First-principles data

compound  case  functional  remark  result
isolated system of one neutral tungsten atom and one neutral thallium atom  lowest electronic state found, classical scattering by the repulsive part of the potential, by centre-of-mass energy  scalar-relativistic CCSD(T)  not checked against measurements; less sure, as one determinant describes the pair poorly  diffusion cross section at 100 eV 5.92 Å²; diffusion cross section at 300 eV 3.85 Å²
an isolated pair of neutral Ne and Fe atoms  lowest electronic state found, classical scattering by the repulsive part of the potential, by centre-of-mass energy  scalar-relativistic PBE0  not checked against measurements  diffusion cross section at 100 eV 2.53 Å²; diffusion cross section at 300 eV 1.38 Å²; diffusion cross section at 1000 eV 0.660 Å²; diffusion cross section at 3000 eV 0.302 Å²
isolated system of one neutral sulfur atom and one neutral rhenium atom  lowest electronic state found, classical scattering by the repulsive part of the potential, by centre-of-mass energy  scalar-relativistic LDA  not checked against measurements  diffusion cross section at 100 eV 3.94 Å²; diffusion cross section at 300 eV 2.50 Å²; diffusion cross section at 1000 eV 1.34 Å²; diffusion cross section at 3000 eV 0.688 Å²
isolated system of one neutral iron atom and one neutral indium atom  lowest electronic state found, classical scattering by the repulsive part of the potential, by centre-of-mass energy  scalar-relativistic PBE0  not checked against measurements  diffusion cross section at 100 eV 4.41 Å²; diffusion cross section at 300 eV 2.70 Å²; diffusion cross section at 1000 eV 1.43 Å²; diffusion cross section at 3000 eV 0.771 Å²
an isolated pair of neutral Y and Pd atoms  lowest electronic state found, classical scattering by the repulsive part of the potential, by centre-of-mass energy  scalar-relativistic MP2  not checked against measurements  diffusion cross section at 100 eV 4.57 Å²; diffusion cross section at 300 eV 3.03 Å²; diffusion cross section at 1000 eV 1.76 Å²; diffusion cross section at 3000 eV 0.929 Å²
isolated system of one neutral vanadium atom and one neutral zirconium atom  lowest electronic state found, classical scattering by the repulsive part of the potential, by centre-of-mass energy  scalar-relativistic PBE0  not checked against measurements  diffusion cross section at 100 eV 3.72 Å²; diffusion cross section at 300 eV 2.39 Å²; diffusion cross section at 1000 eV 1.32 Å²; diffusion cross section at 3000 eV 0.659 Å²
isolated system of one neutral rhodium atom and one neutral rhenium atom  lowest electronic state found, classical scattering by the repulsive part of the potential, by centre-of-mass energy  scalar-relativistic r2SCAN  not checked against measurements  diffusion cross section at 100 eV 4.79 Å²; diffusion cross section at 300 eV 3.28 Å²; diffusion cross section at 1000 eV 1.97 Å²; diffusion cross section at 3000 eV 1.12 Å²
isolated system of one neutral titanium atom and one neutral chromium atom  lowest electronic state found, classical scattering by the repulsive part of the potential, by centre-of-mass energy  scalar-relativistic MP2  not checked against measurements; less sure, as one determinant describes the pair poorly; far from CCSD(T), as second order isn't enough  diffusion cross section at 100 eV 2.80 Å²; diffusion cross section at 300 eV 1.78 Å²; diffusion cross section at 1000 eV 0.981 Å²; diffusion cross section at 3000 eV 0.478 Å²
isolated system of one neutral nickel atom and one neutral copper atom  lowest electronic state found, classical scattering by the repulsive part of the potential, by centre-of-mass energy  scalar-relativistic ωB97M-V  not checked against measurements  diffusion cross section at 100 eV 3.37 Å²; diffusion cross section at 300 eV 2.11 Å²; diffusion cross section at 1000 eV 1.11 Å²; diffusion cross section at 3000 eV 0.580 Å²
isolated system of one neutral rhodium atom and one neutral cadmium atom  lowest electronic state found, classical scattering by the repulsive part of the potential, by centre-of-mass energy  scalar-relativistic LDA  not checked against measurements  diffusion cross section at 100 eV 5.08 Å²; diffusion cross section at 300 eV 3.27 Å²; diffusion cross section at 1000 eV 1.85 Å²; diffusion cross section at 3000 eV 1.02 Å²
isolated system of one neutral oxygen atom and one neutral zirconium atom  lowest electronic state found, classical scattering by the repulsive part of the potential, by centre-of-mass energy  scalar-relativistic Hartree-Fock  not checked against measurements  diffusion cross section at 100 eV 2.57 Å²; diffusion cross section at 300 eV 1.60 Å²; diffusion cross section at 1000 eV 0.790 Å²; diffusion cross section at 3000 eV 0.352 Å²
an isolated pair of neutral Mg and Sb atoms  lowest electronic state found, classical scattering by the repulsive part of the potential, by centre-of-mass energy  scalar-relativistic LDA  not checked against measurements; the basis may hold a barely bound electron too tightly  diffusion cross section at 3000 eV 0.535 Å²
isolated system of one neutral silver atom and one neutral antimony atom  lowest electronic state found, classical scattering by the repulsive part of the potential, by centre-of-mass energy  scalar-relativistic Hartree-Fock  not checked against measurements  diffusion cross section at 100 eV 5.46 Å²; diffusion cross section at 300 eV 3.58 Å²; diffusion cross section at 1000 eV 2.00 Å²; diffusion cross section at 3000 eV 1.09 Å²
isolated system of one neutral yttrium atom and one neutral iridium atom  lowest electronic state found, classical scattering by the repulsive part of the potential, by centre-of-mass energy  scalar-relativistic CCSD(T)  not checked against measurements  diffusion cross section at 100 eV 4.83 Å²; diffusion cross section at 300 eV 3.27 Å²
isolated system of one neutral sodium atom and one neutral rubidium atom  lowest electronic state found, classical scattering by the repulsive part of the potential, by centre-of-mass energy  scalar-relativistic CCSD(T)  not checked against measurements  diffusion cross section at 100 eV 3.43 Å²; diffusion cross section at 300 eV 1.88 Å²; diffusion cross section at 1000 eV 0.925 Å²; diffusion cross section at 3000 eV 0.416 Å²
isolated system of one neutral hydrogen atom and one neutral potassium atom  lowest electronic state found, classical scattering by the repulsive part of the potential, by centre-of-mass energy  scalar-relativistic r2SCAN  not checked against measurements  diffusion cross section at 100 eV 0.832 Å²; diffusion cross section at 300 eV 0.344 Å²; diffusion cross section at 1000 eV 0.0967 Å²; diffusion cross section at 3000 eV 0.0251 Å²